1. LiTlNpCl6 (space group P-31c): r2SCAN+rVV10 modulus of the Np atomic spin moment with SO coupling 2.72 μ_B, net spin magnetisation including spin-orbit coupling 2.87 μB per formula unit
2. In₂Au₈Cr (space group Immm): r2SCAN meta-GGA modulus of the Cr atomic spin moment with SO coupling 3.67 μ_B
3. Pb2CoTeO6 (space group P-1): r2SCAN+U modulus of the Co atomic spin moment with SO coupling 2.62 μ_B
4. Na5AmNbP4 (space group Cc): r2SCAN meta-GGA modulus of the Am atomic spin moment with SO coupling 6.14 μ_B, net spin magnetisation including spin-orbit coupling 6.85 μB per formula unit
5. PtFe₂ (space group Fd3̄m): r2SCAN meta-GGA modulus of the Fe atomic spin moment with SO coupling 2.91 μ_B, modulus of the Pt atomic spin moment with SO coupling 0.36 μ_B, net spin magnetisation including spin-orbit coupling 6.00 μB per formula unit
6. Ba3MgPu2O9 (space group P-3m1): r2SCAN+U modulus of the Pu atomic spin moment with SO coupling 2.54 μ_B
7. Sn₄Y₃Ba₂ (space group P2₁/c): r2SCAN meta-GGA modulus of the Y atomic spin moment with SO coupling 0.12 μ_B, net spin magnetisation including spin-orbit coupling 0.90 μB per formula unit
8. OsNiSrO₆ (space group P312): r2SCAN+U modulus of the Ni atomic spin moment with SO coupling 1.62 μ_B, net spin magnetisation including spin-orbit coupling 1.99 μB per formula unit
9. W2Fe3Ir4 (space group C2/m): r2SCAN meta-GGA modulus of the W atomic spin moment with SO coupling 0.25 μ_B, modulus of the Fe atomic spin moment with SO coupling 2.87 μ_B, modulus of the Ir atomic spin moment with SO coupling 0.13 μ_B, net spin magnetisation including spin-orbit coupling 8.19 μB per formula unit
10. YbNaS₂ (space group R3̄m): r2SCAN meta-GGA modulus of the Yb atomic spin moment with SO coupling 0.69 μ_B
11. PaRh₂Li₃S₆ (space group C2/m): r2SCAN meta-GGA modulus of the Rh atomic spin moment with SO coupling 0.52 μ_B, modulus of the Pa atomic spin moment with SO coupling 0.38 μ_B, net spin magnetisation including spin-orbit coupling 1.97 μB per formula unit
12. PuIn₂Ba₃O₉ (space group P3̄m1): r2SCAN+U modulus of the Pu atomic spin moment with SO coupling 1.98 μ_B
13. Pt₄MnLa₂Ge₃ (space group P4̄m2): r2SCAN meta-GGA modulus of the Mn atomic spin moment with SO coupling 3.91 μ_B
14. AcZnPuO6 (space group P312): r2SCAN meta-GGA modulus of the Pu atomic spin moment with SO coupling 1.09 μ_B, net spin magnetisation including spin-orbit coupling 0.97 μB per formula unit
15. Ti2MnFeIr2Al2 (space group P-4m2): r2SCAN meta-GGA modulus of the Mn atomic spin moment with SO coupling 3.49 μ_B, modulus of the Fe atomic spin moment with SO coupling 1.83 μ_B, net spin magnetisation including spin-orbit coupling 2.11 μB per formula unit
16. Pt₃Pd₁₂Fe (space group P4/mmm): r2SCAN meta-GGA modulus of the Fe atomic spin moment with SO coupling 3.57 μ_B, modulus of the Pt atomic spin moment with SO coupling 0.17 μ_B, net spin magnetisation including spin-orbit coupling 6.83 μB per formula unit
17. NpCuRbSe₃ (space group Cmcm): r2SCAN+rVV10 modulus of the Np atomic spin moment with SO coupling 2.90 μ_B
18. BaNiIO6 (space group P312): r2SCAN meta-GGA modulus of the Ni atomic spin moment with SO coupling 0.86 μ_B, net spin magnetisation including spin-orbit coupling 1.00 μB per formula unit
19. Ta2Nb5Cr (space group Pbam): r2SCAN meta-GGA modulus of the Cr atomic spin moment with SO coupling 2.83 μ_B
20. AmNaRb₂Cl₆ (space group C2/m): r2SCAN+rVV10 modulus of the Am atomic spin moment with SO coupling 5.54 μ_B
21. Os₂CeB₂ (space group Fddd): r2SCAN meta-GGA modulus of the Ce atomic spin moment with SO coupling 0.42 μ_B, net spin magnetisation including spin-orbit coupling 0.38 μB per formula unit
22. RhFe₄Hf (space group F4̄3m): r2SCAN meta-GGA modulus of the Hf atomic spin moment with SO coupling 0.38 μ_B, modulus of the Fe atomic spin moment with SO coupling 2.72 μ_B, modulus of the Rh atomic spin moment with SO coupling 0.94 μ_B, net spin magnetisation including spin-orbit coupling 10.73 μB per formula unit
23. Be₂NpSi₂ (space group P4/nmm): r2SCAN meta-GGA modulus of the Np atomic spin moment with SO coupling 3.34 μ_B, net spin magnetisation including spin-orbit coupling 3.77 μB per formula unit
24. Na3Mg2OsO6 (space group C2/m): r2SCAN meta-GGA modulus of the Os atomic spin moment with SO coupling 1.39 μ_B
25. Tl3ReClF6 (space group P4/mbm): r2SCAN meta-GGA modulus of the Re atomic spin moment with SO coupling 1.45 μ_B, net spin magnetisation including spin-orbit coupling 2.94 μB per formula unit
26. Tl2SrNpSe4 (space group P2/m): r2SCAN+rVV10 modulus of the Np atomic spin moment with SO coupling 2.92 μ_B
27. Na₃CmCl₆ (space group R3): r2SCAN+rVV10 size of the spin moment μS per curium atom with spin-orbit interaction included 6.50 μ_B, net spin magnetisation including spin-orbit coupling 6.84 μB per formula unit
28. ZrMn₂Tl₃Te₆ (space group C2/m): r2SCAN+rVV10 modulus of the Mn atomic spin moment with SO coupling 4.37 μ_B, net spin magnetisation including spin-orbit coupling 9.36 μB per formula unit
29. SnCrRh₂ (space group P4/mmm): r2SCAN meta-GGA modulus of the Cr atomic spin moment with SO coupling 3.38 μ_B
30. MoFrBr₆ (space group C2/c): r2SCAN+U+rVV10 modulus of the Mo atomic spin moment with SO coupling 1.10 μ_B, net spin magnetisation including spin-orbit coupling 1.02 μB per formula unit
31. Ir₃MnY₂Ge₄ (space group P4̄m2): r2SCAN meta-GGA modulus of the Mn atomic spin moment with SO coupling 3.59 μ_B
32. Np₂LiKBr₈ (space group P1̄): r2SCAN+U modulus of the Np atomic spin moment with SO coupling 3.64 μ_B, net spin magnetisation including spin-orbit coupling 7.76 μB per formula unit